Q: What does r2SCAN on HSE06 geometries give for the Al–vacancy pair in cubic diamond (carbon) (spin-1 center with charge -1, near-D_3d configuration) (remark: such values missed their lab check; not corrected for spin contamination)?
A: The spin-spin dipolar zero-field splitting parameter D is 865 MHz and the spin-spin ZFS parameter abs(E_SS) is 0.00 MHz.

Q: What does PBEsol on HSE06 geometries give for N incorporated on the O sublattice adjacent to Y incorporated on the Hf sublattice in hafnon (hafnium(IV) silicate) (charge state 0, S = 1, approximately Cs symmetry) (remark: such values missed their lab check; not corrected for spin contamination; values under 150 MHz may be the supercell's)?
A: The spin-spin dipolar zero-field splitting parameter D is 35149 MHz and the spin-spin ZFS parameter abs(E_SS) is 130 MHz.